Relaxed structures from a DFT study of interstitial Cu at the Ga core of the 90° Shockley partial in GaSb (F-43m)

They can include metastable forms and reference structures, such as a clean host or a free molecule. Learned potentials proposed many of the starting structures, and made any amorphous part.

The defect in the dipole's cell (CuGa288Sb288, net moment 1 μB), relaxed in r2SCAN:
577
Lattice="21.2393 -21.3152 0.0118 23.7565 21.3152 -0.032 0 0 17.3492" pbc="T T T"
Sb 22.114 -18.206 0.018
Ga 24.586 -17.305 0.016
Sb 16.97 -14.641 0.014
Sb 24.484 -14.65 0.011
Ga 19.479 -13.753 0.017
Ga 26.948 -13.714 0.004
Sb 11.879 -11.102 0.025
Sb 19.443 -11.09 0.014
Sb 26.917 -11.075 0.001
Ga 21.952 -10.207 0.01
Sb 29.424 -7.567 -0.006
Sb 21.985 -7.547 0.012
Ga 24.493 -6.655 0.005
Ga 31.915 -6.705 0.011
Ga 9.291 -6.635 0.028
Ga 16.989 -6.647 0.004
Sb 31.957 -4.06 0.005
Sb 9.202 -3.969 0.017
Sb 17.12 -3.986 0.006
Sb 24.613 -3.996 0.007
Ga 4.144 -3.104 0.023
Ga 19.671 -3.105 0.008
Ga 27.124 -3.097 -0.004
Sb 20.018 -0.458 0.007
Ga 1.233 0.452 0.042
Ga 8.509 0.461 0.049
Ga 22.533 0.458 -0.01
Sb 22.86 3.105 0.001
Sb 38.345 3.055 0.005
Sb 15.525 3.24 0.007
Ga 25.387 4.008 0
Ga 40.838 4.013 -0.006
Ga 18.006 4.06 0.005
Sb 33.096 6.597 0.017
Sb 18.069 6.69 0.005
Sb 25.502 6.666 0
Ga 28.025 7.543 0.003
Ga 35.626 7.514 -0.005
Ga 20.554 7.568 -0.002
Sb 20.574 10.213 0
Sb 28.06 10.207 0
Ga 15.611 11.046 0.018
Ga 23.061 11.108 -0.007
Ga 30.577 11.089 0.013
Sb 23.021 13.763 -0.01
Sb 30.545 13.759 -0.001
Ga 18.051 14.581 -0.019
Ga 25.512 14.655 -0.01
Sb 25.407 17.312 -0.017
Ga 20.4 18.184 -0.017
Ga 34.454 -3.264 0.15
Sb 3.774 -0.449 0.104
Ga 33.074 3.901 0.055
Sb 15.583 13.679 0.051
Ga 14.979 0.679 0.343
Sb 34.96 -0.689 0.614
Ga 12.717 0.674 1.377
Sb 13.249 -3.868 2.034
Sb 37.589 -0.638 1.95
Sb 11.877 3.152 2.035
Sb 30.626 -11.097 2.143
Ga 13.17 -6.558 2.107
Sb 31.095 -0.492 2.122
Ga 26.277 0.456 2.108
Ga 42.512 0.468 2.148
Ga 7.018 4.064 2.129
Ga 14.288 4.152 2.138
Ga 9.414 7.593 2.098
Sb 21.651 17.288 2.149
Ga 24.118 18.194 2.149
Sb 18.382 -18.195 2.184
Ga 20.869 -17.294 2.187
Sb 20.748 -14.641 2.181
Sb 28.186 -14.615 2.154
Ga 15.653 -13.799 2.184
Ga 23.24 -13.754 2.177
Sb 15.65 -11.108 2.178
Sb 23.199 -11.099 2.174
Ga 33.126 -10.282 2.158
Ga 10.62 -10.169 2.196
Ga 18.174 -10.211 2.185
Ga 25.688 -10.2 2.174
Sb 33.114 -7.659 2.161
Sb 10.632 -7.469 2.186
Sb 18.211 -7.537 2.193
Sb 25.715 -7.55 2.172
Ga 20.741 -6.659 2.182
Ga 28.21 -6.67 2.161
Sb 5.455 -3.97 2.197
Sb 20.871 -3.996 2.192
Sb 28.307 -4.016 2.163
Ga 38.006 -3.246 2.159
Ga 23.398 -3.093 2.173
Ga 30.802 -3.149 2.18
Ga 7.962 -3.023 2.233
Ga 15.878 -3.04 2.152
Sb 23.726 -0.444 2.163
Ga 18.918 0.451 2.208
Sb 4.588 3.103 2.173
Sb 19.156 3.105 2.176
Sb 26.64 3.103 2.157
Ga 36.934 3.85 2.168
Ga 21.653 4.004 2.173
Ga 29.212 3.964 2.163
Sb 29.296 6.64 2.164
Sb 36.884 6.563 2.158
Sb 21.766 6.659 2.168
Sb 14.353 6.76 2.17
Ga 31.842 7.499 2.2
Ga 16.85 7.563 2.175
Ga 24.265 7.562 2.168
Sb 16.855 10.193 2.184
Sb 24.304 10.221 2.166
Sb 31.866 10.196 2.178
Ga 19.33 11.091 2.168
Ga 26.809 11.114 2.166
Sb 19.288 13.736 2.165
Sb 26.784 13.777 2.162
Ga 21.762 14.637 2.159
Ga 29.29 14.68 2.171
Sb 23.776 20.853 2.161
Ga 35.59 -6.814 2.257
Sb 35.569 -4.189 2.333
Sb 16.426 -0.428 2.251
Ga 5.079 0.461 2.253
Sb 34.289 3 2.271
Sb 7.673 -0.357 2.409
Ga 33.564 0.425 2.551
Sb 12.687 -0.387 3.89
Ga 12.075 -2.976 4.245
Ga 38.68 0.445 4.204
Ga 10.668 4.116 4.231
Sb 16.968 -14.651 4.347
Sb 24.478 -14.654 4.346
Ga 19.478 -13.761 4.348
Ga 26.954 -13.761 4.339
Sb 19.445 -11.099 4.347
Sb 26.906 -11.117 4.337
Ga 14.39 -10.163 4.336
Ga 21.954 -10.214 4.343
Ga 29.388 -10.249 4.319
Sb 21.989 -7.556 4.344
Sb 29.383 -7.618 4.329
Sb 14.41 -7.468 4.313
Ga 31.882 -6.839 4.328
Ga 24.492 -6.655 4.339
Sb 31.887 -4.224 4.324
Sb 24.613 -4 4.336
Ga 27.119 -3.106 4.33
Sb 27.395 -0.454 4.313
Sb 41.25 -0.465 4.265
Ga 29.892 0.432 4.267
Ga 1.244 0.458 4.333
Sb 15.441 3.105 4.28
Sb 22.873 3.106 4.337
Sb 38.319 3.091 4.324
Sb 8.202 3.236 4.324
Ga 17.929 3.988 4.337
Ga 25.401 4.006 4.327
Ga 40.836 4.002 4.313
Sb 18.039 6.639 4.34
Sb 10.657 6.741 4.25
Sb 25.518 6.67 4.33
Ga 20.527 7.535 4.334
Ga 35.627 7.501 4.335
Ga 13.129 7.605 4.337
Ga 28.041 7.561 4.328
Sb 13.12 10.225 4.338
Sb 20.56 10.186 4.332
Sb 28.088 10.235 4.328
Ga 23.046 11.093 4.334
Ga 30.61 11.141 4.337
Sb 23.009 13.749 4.329
Sb 30.618 13.831 4.33
Ga 18.052 14.603 4.341
Ga 25.498 14.642 4.327
Sb 25.385 17.297 4.319
Ga 20.411 18.199 4.315
Sb 22.122 -18.204 4.354
Ga 24.595 -17.302 4.355
Sb 11.88 -11.111 4.357
Ga 16.957 -6.612 4.359
Ga 9.384 -6.501 4.362
Sb 39.215 -4.067 4.352
Sb 17.053 -3.939 4.373
Sb 9.412 -3.789 4.362
Ga 4.112 -3.116 4.353
Ga 19.627 -3.085 4.356
Sb 3.755 -0.457 4.352
Sb 19.994 -0.44 4.43
Ga 15.168 0.436 4.399
Ga 22.541 0.456 4.367
Sb 30.438 3.056 4.357
Ga 33.06 3.888 4.449
Sb 33.091 6.587 4.398
Ga 15.621 11.036 4.36
Sb 15.602 13.661 4.392
Ga 34.309 -3.292 4.494
Ga 8.789 0.672 4.678
Sb 33.833 -0.703 4.982
Ga 11.07 0.663 5.676
Sb 31.192 -0.654 6.288
Sb 37.679 -0.497 6.437
Ga 42.501 0.454 6.438
Sb 11.82 3.143 6.374
Ga 9.426 7.578 6.44
Sb 18.356 -18.206 6.519
Ga 20.851 -17.309 6.521
Sb 20.737 -14.652 6.52
Sb 28.186 -14.608 6.521
Ga 23.231 -13.766 6.517
Ga 15.7 -13.746 6.515
Sb 15.672 -11.073 6.501
Sb 23.188 -11.11 6.515
Sb 30.631 -11.102 6.485
Ga 10.621 -10.173 6.524
Ga 18.193 -10.198 6.513
Ga 25.678 -10.216 6.504
Ga 33.118 -10.247 6.517
Sb 25.698 -7.567 6.508
Sb 33.109 -7.623 6.523
Sb 10.632 -7.474 6.525
Sb 18.229 -7.535 6.51
Ga 20.754 -6.658 6.511
Ga 28.193 -6.705 6.501
Ga 13.166 -6.556 6.502
Sb 28.263 -4.062 6.504
Sb 5.427 -4.004 6.51
Sb 20.882 -4.001 6.509
Sb 13.221 -3.863 6.5
Ga 30.751 -3.249 6.471
Ga 37.962 -3.16 6.5
Ga 23.41 -3.099 6.507
Ga 7.918 -3.046 6.505
Sb 23.754 -0.451 6.52
Ga 26.263 0.474 6.5
Sb 4.59 3.116 6.512
Sb 19.13 3.093 6.51
Sb 26.623 3.118 6.505
Ga 14.305 4.01 6.462
Ga 21.642 3.99 6.501
Ga 29.176 4.001 6.497
Ga 37.035 3.982 6.525
Ga 7.033 4.074 6.519
Sb 14.331 6.657 6.484
Sb 21.759 6.65 6.503
Sb 29.282 6.666 6.505
Sb 36.948 6.652 6.503
Ga 16.819 7.527 6.508
Ga 24.263 7.547 6.498
Ga 31.82 7.539 6.535
Sb 16.844 10.166 6.526
Sb 24.301 10.206 6.499
Sb 31.858 10.222 6.513
Ga 19.326 11.063 6.5
Ga 26.806 11.096 6.498
Sb 19.296 13.708 6.496
Sb 26.773 13.757 6.493
Ga 21.76 14.643 6.496
Ga 29.277 14.652 6.491
Sb 21.657 17.3 6.488
Ga 24.126 18.207 6.489
Sb 23.809 20.869 6.476
Ga 35.597 -6.798 6.565
Sb 35.567 -4.172 6.617
Ga 15.816 -3.008 6.563
Sb 7.333 -0.43 6.597
Ga 4.852 0.456 6.557
Ga 18.69 0.454 6.587
Sb 34.516 3.054 6.615
Sb 16.091 -0.351 6.738
Ga 35.226 0.472 6.885
Sb 11.051 -0.415 8.175
Ga 30.118 0.442 8.544
Sb 14.442 -7.512 8.649
Sb 39.204 -4.094 8.648
Ga 11.701 -2.999 8.559
Sb 27.536 -0.457 8.611
Sb 41.379 -0.467 8.638
Ga 38.887 0.422 8.58
Sb 30.471 3.086 8.639
Ga 10.683 4.094 8.559
Sb 10.648 6.719 8.607
Ga 13.133 7.562 8.647
Sb 22.115 -18.206 8.692
Ga 24.588 -17.306 8.687
Sb 24.485 -14.651 8.685
Sb 16.97 -14.64 8.689
Ga 19.479 -13.752 8.691
Ga 26.949 -13.715 8.676
Sb 11.88 -11.1 8.697
Sb 19.442 -11.089 8.688
Sb 26.918 -11.076 8.675
Ga 14.401 -10.194 8.675
Ga 21.951 -10.206 8.684
Ga 29.41 -10.21 8.654
Sb 29.425 -7.567 8.669
Sb 21.984 -7.547 8.686
Ga 24.492 -6.655 8.68
Ga 31.916 -6.705 8.686
Ga 9.298 -6.625 8.691
Ga 16.982 -6.647 8.682
Sb 31.958 -4.059 8.68
Sb 9.207 -3.958 8.692
Sb 17.108 -3.985 8.677
Sb 24.613 -3.996 8.68
Ga 4.143 -3.103 8.692
Ga 19.662 -3.106 8.683
Ga 27.124 -3.097 8.67
Sb 20.018 -0.46 8.682
Ga 8.589 0.444 8.736
Ga 1.234 0.451 8.716
Ga 22.532 0.458 8.666
Sb 8.265 3.117 8.656
Sb 22.86 3.105 8.675
Sb 38.345 3.056 8.679
Sb 15.52 3.243 8.675
Ga 33.075 3.902 8.729
Ga 25.387 4.009 8.674
Ga 40.838 4.013 8.668
Ga 18.003 4.059 8.678
Sb 33.096 6.598 8.691
Sb 18.068 6.69 8.678
Sb 25.502 6.666 8.674
Ga 28.025 7.545 8.677
Ga 35.626 7.517 8.669
Ga 20.553 7.568 8.672
Sb 13.125 10.187 8.655
Sb 20.574 10.213 8.674
Sb 28.062 10.209 8.673
Ga 15.611 11.047 8.692
Ga 23.061 11.108 8.667
Ga 30.579 11.094 8.685
Sb 15.584 13.68 8.726
Sb 23.021 13.763 8.664
Sb 30.552 13.765 8.67
Ga 18.052 14.582 8.655
Ga 25.511 14.655 8.662
Sb 25.407 17.312 8.656
Ga 20.4 18.184 8.657
Ga 34.455 -3.264 8.825
Sb 3.775 -0.448 8.774
Ga 14.992 0.677 9.008
Sb 34.962 -0.688 9.289
Ga 12.669 0.713 9.908
Sb 37.591 -0.639 10.623
Sb 13.242 -3.846 10.685
Sb 11.874 3.163 10.704
Sb 28.186 -14.616 10.827
Ga 23.24 -13.755 10.85
Sb 23.2 -11.1 10.848
Sb 30.627 -11.099 10.819
Ga 33.126 -10.283 10.832
Ga 25.688 -10.2 10.847
Sb 33.114 -7.659 10.835
Sb 25.716 -7.549 10.846
Ga 28.211 -6.671 10.836
Ga 13.166 -6.546 10.778
Sb 28.307 -4.016 10.837
Ga 38.007 -3.247 10.833
Ga 23.399 -3.093 10.846
Ga 15.88 -3.036 10.83
Sb 31.096 -0.492 10.796
Sb 23.726 -0.444 10.838
Ga 26.277 0.456 10.783
Ga 42.511 0.467 10.823
Sb 4.589 3.103 10.845
Sb 19.155 3.107 10.849
Sb 26.64 3.104 10.831
Ga 36.933 3.85 10.842
Ga 21.653 4.004 10.846
Ga 29.213 3.964 10.837
Ga 7.02 4.063 10.79
Ga 14.287 4.154 10.808
Sb 29.296 6.64 10.838
Sb 36.884 6.563 10.831
Sb 21.765 6.659 10.842
Sb 14.353 6.762 10.843
Ga 9.415 7.59 10.771
Ga 16.849 7.564 10.848
Ga 24.265 7.561 10.842
Sb 24.303 10.22 10.84
Ga 19.33 11.091 10.842
Ga 26.808 11.113 10.839
Sb 19.288 13.736 10.839
Sb 26.782 13.776 10.835
Ga 21.762 14.636 10.833
Ga 29.288 14.678 10.839
Sb 21.651 17.287 10.823
Ga 24.118 18.194 10.822
Sb 23.775 20.852 10.834
Sb 18.382 -18.196 10.858
Ga 20.869 -17.294 10.86
Sb 20.749 -14.641 10.855
Ga 15.653 -13.799 10.859
Sb 15.65 -11.108 10.851
Ga 10.62 -10.17 10.868
Ga 18.174 -10.211 10.86
Sb 10.631 -7.47 10.853
Sb 18.212 -7.537 10.866
Ga 35.591 -6.814 10.932
Ga 20.742 -6.659 10.858
Sb 5.447 -3.972 10.87
Sb 20.872 -3.997 10.862
Ga 30.802 -3.149 10.854
Ga 7.949 -3.024 10.894
Sb 16.421 -0.424 10.929
Ga 5.074 0.461 10.923
Ga 18.917 0.453 10.881
Sb 34.289 3.001 10.945
Ga 31.842 7.499 10.874
Sb 16.855 10.194 10.858
Sb 31.866 10.196 10.851
Sb 35.569 -4.189 11.008
Sb 7.664 -0.361 11.066
Ga 33.565 0.425 11.225
Sb 12.681 -0.342 12.516
Ga 12.037 -3.021 12.884
Sb 41.248 -0.466 12.939
Ga 29.893 0.432 12.941
Ga 38.677 0.444 12.879
Ga 10.668 4.11 12.912
Sb 10.657 6.737 12.926
Sb 22.121 -18.204 13.027
Ga 24.594 -17.301 13.026
Sb 16.969 -14.653 13.021
Sb 24.477 -14.653 13.02
Ga 19.478 -13.762 13.022
Ga 26.952 -13.76 13.009
Sb 11.88 -11.113 13.029
Sb 19.447 -11.101 13.021
Sb 26.905 -11.116 13.01
Ga 14.391 -10.167 13.01
Ga 21.955 -10.215 13.017
Ga 29.389 -10.249 12.994
Sb 21.991 -7.557 13.017
Sb 29.383 -7.618 13.004
Sb 14.413 -7.466 12.979
Ga 31.882 -6.839 13.003
Ga 24.493 -6.655 13.013
Ga 16.963 -6.612 13.035
Ga 9.371 -6.524 13.026
Sb 31.887 -4.224 12.998
Sb 39.214 -4.067 13.027
Sb 24.615 -4 13.009
Sb 17.066 -3.939 13.041
Sb 9.382 -3.812 13.03
Ga 4.107 -3.117 13.026
Ga 19.638 -3.084 13.028
Ga 27.12 -3.106 13.004
Sb 3.75 -0.458 13.023
Sb 27.396 -0.453 12.987
Ga 1.239 0.458 13.007
Ga 22.54 0.456 13.041
Sb 15.445 3.115 12.951
Sb 22.873 3.106 13.011
Sb 30.438 3.056 13.031
Sb 38.318 3.09 12.998
Sb 8.195 3.245 12.998
Ga 17.936 3.992 13.011
Ga 25.401 4.005 13.001
Ga 40.836 4.001 12.987
Sb 18.039 6.642 13.015
Sb 25.516 6.669 13.004
Ga 20.529 7.536 13.009
Ga 35.627 7.499 13.009
Ga 13.13 7.603 13.011
Ga 28.04 7.558 13.002
Sb 13.119 10.224 13.013
Sb 20.56 10.187 13.006
Sb 28.084 10.231 13.002
Ga 15.621 11.035 13.035
Ga 23.046 11.093 13.008
Ga 30.607 11.134 13.009
Sb 23.008 13.748 13.004
Sb 30.606 13.823 13.002
Ga 18.052 14.602 13.016
Ga 25.497 14.64 13.001
Sb 25.381 17.296 12.994
Ga 20.41 18.198 12.989
Sb 19.991 -0.438 13.104
Ga 15.17 0.451 13.073
Ga 33.061 3.888 13.124
Sb 33.091 6.587 13.072
Sb 15.602 13.66 13.067
Ga 34.308 -3.292 13.169
Ga 8.737 0.675 13.333
Sb 33.833 -0.703 13.656
Ga 11.02 0.724 14.299
Cu 12.035 -1.5 14.907
Sb 31.192 -0.654 14.963
Ga 30.75 -3.249 15.146
Sb 37.677 -0.497 15.113
Ga 42.499 0.453 15.113
Sb 11.828 3.145 15.064
Ga 14.321 4.008 15.142
Ga 9.427 7.576 15.116
Sb 18.356 -18.207 15.194
Ga 20.851 -17.309 15.196
Sb 20.737 -14.652 15.195
Sb 28.183 -14.602 15.194
Ga 23.231 -13.766 15.192
Ga 15.7 -13.749 15.188
Sb 15.674 -11.076 15.173
Sb 23.189 -11.11 15.19
Sb 30.632 -11.104 15.16
Ga 10.618 -10.189 15.199
Ga 18.195 -10.201 15.187
Ga 25.678 -10.216 15.178
Ga 33.118 -10.247 15.193
Sb 25.699 -7.567 15.183
Sb 33.109 -7.624 15.198
Sb 10.604 -7.489 15.2
Sb 18.234 -7.538 15.183
Ga 35.597 -6.799 15.24
Ga 20.759 -6.658 15.185
Ga 28.193 -6.704 15.175
Ga 13.142 -6.624 15.174
Sb 28.262 -4.062 15.179
Sb 5.418 -4.01 15.186
Sb 20.888 -4.001 15.182
Sb 13.262 -3.891 15.186
Ga 37.961 -3.16 15.176
Ga 7.911 -3.064 15.183
Ga 23.414 -3.099 15.181
Ga 15.856 -2.998 15.234
Sb 23.755 -0.451 15.194
Ga 4.836 0.457 15.231
Ga 26.263 0.474 15.174
Sb 4.585 3.118 15.186
Sb 19.132 3.096 15.185
Sb 26.622 3.118 15.18
Ga 21.645 3.991 15.176
Ga 29.175 4 15.172
Ga 37.034 3.981 15.199
Ga 7.024 4.083 15.192
Sb 14.329 6.656 15.16
Sb 21.759 6.651 15.177
Sb 29.28 6.664 15.18
Sb 36.948 6.651 15.177
Ga 16.819 7.526 15.184
Ga 24.263 7.546 15.173
Ga 31.818 7.534 15.21
Sb 16.843 10.165 15.201
Sb 24.3 10.206 15.174
Sb 31.854 10.217 15.188
Ga 19.325 11.062 15.175
Ga 26.805 11.093 15.173
Sb 19.295 13.707 15.171
Sb 26.77 13.755 15.168
Ga 21.76 14.643 15.171
Ga 29.274 14.645 15.168
Sb 21.656 17.299 15.163
Ga 24.126 18.206 15.165
Sb 23.807 20.868 15.151
Sb 35.567 -4.172 15.292
Sb 7.317 -0.447 15.254
Ga 18.689 0.457 15.263
Sb 34.515 3.054 15.29
Sb 16.083 -0.34 15.415
Ga 35.224 0.471 15.56
Sb 11.027 -0.411 17.003
Ga 30.117 0.442 17.219
Ga 10.684 4.088 17.248
Ga 14.403 -10.202 17.347
Ga 29.409 -10.209 17.328
Sb 14.448 -7.518 17.328
Sb 39.204 -4.094 17.323
Ga 11.703 -3.035 17.29
Sb 27.536 -0.457 17.285
Sb 41.378 -0.467 17.313
Ga 38.886 0.421 17.257
Sb 8.255 3.133 17.33
Sb 30.47 3.086 17.314
Sb 10.647 6.714 17.284
Ga 13.132 7.559 17.325
Sb 13.124 10.185 17.33
